Simulation summary

r²SCAN, for the best-conducting or the mean polarisation gives Fe5Co6Ge [Immm] (remark: above a zero of ε1 at 1.59 eV that is too damped to count) an energy of the lowest plasmon for the best-conducting or the mean polarisation of 16.20 eV.